{"formula": "Bi1 Te1", "sg": "Fm-3m, cubic", "xc": "AM05", "calculated energy gap [eV]": 0.00}
{"formula": "Al1 Co1 Y1", "sg": "Pnma, orthorhombic", "xc": "r²SCAN", "crystal density [g/cm^3]": 5.442, "mean NN distance [Å]": 2.533, "a [Å]": 7.182, "cell length b [Å]": 4.480, "cell length c [Å]": 6.632, "mean bond length between the Y site and its 10 nearest neighbours [Å]": 2.984}
{"formula": "NaBa2O6At", "sg": "Fm-3m", "case": "-1.2% uniaxial strain along [001]", "xc": "DSH", "calculated direct gap Eg,dir [eV]": 4.469}
{"formula": "As2 Ba3 Bi1 Na3", "sg": "P-62m, hexagonal", "case": "at 1.5 GPa", "xc": "r²SCAN", "orientationally averaged effective hole mass (harmonic average) [m_0]": 0.308}
{"formula": "La3 Te4", "sg": "I-43d, cubic", "xc": "HSE", "DOS near EF (about ±0.4 eV) [states/eV per atom]": 0.623}
{"formula": "Nb2 Ti1", "sg": "Cmcm, orthorhombic", "case": "biaxially strained by -1% in the (100) plane", "xc": "HSE", "calculated energy gap [eV]": 0.00}
{"formula": "Ba1 Fe1 O8 S2", "sg": "P-3m1, trigonal", "xc": "GGA-PBEsol", "maximum spin magnetic moment on a single atom [Bohr magnetons]": 3.493}
{"formula": "paratellurite (TeO₂)", "case": "biaxially strained by +1% in the (001) plane", "xc": "GGA-PBEsol", "calculated energy gap [eV]": 2.78, "measured": "unstrained TeO2 (α, P41212): optical gap 3.75 eV"}
{"formula": "Mg2SbN3", "sg": "C2/c", "xc": "SG4", "V/N [Å3/atom]": 12.7}
{"formula": "Co2 Ge1 Mo1 Si2 Ti3", "sg": "Imm2, orthorhombic", "xc": "HSE12", "calculated energy gap [eV]": 0.00}
{"formula": "alpha-TiCl₃", "sg": "R-3, rhombohedral", "xc": "DFT-LDA", "total magnetic moment per atom [Bohr magnetons per atom]": 0.25}
{"formula": "Mg2ZnHgSSe3", "sg": "Pm", "case": "at 4 GPa", "xc": "HSE", "V/N [Å3/atom]": 23.7}
{"formula": "Cs1 N2 V1", "sg": "Fd-3m, cubic", "case": "+1% axial strain in the [110] direction", "xc": "PET-OMat-S+D3(BJ) (machine-learned potential)", "V/N [Å3/atom]": 18.3}
{"formula": "C4 Mn1 N6", "sg": "P4₂/mnm, tetragonal", "xc": "GGA-PBEsol", "remark": "not the ground state", "min. optical phonon freq. at Γ (imag. as negative) [cm^-1]": 33.53}
{"formula": "Ta1 W7", "sg": "Cmmm, orthorhombic", "xc": "WC", "DOS near EF (about ±0.2 eV) [states/eV per atom]": 0.404}
{"formula": "Cd3 Mg2 S3 Te2", "sg": "R3m, rhombohedral", "xc": "DFT-LDA", "remark": "doubtful: the gap is so narrow that the bands may be inverted", "orientationally averaged effective hole mass (harmonic average) [m_0]": 0.254}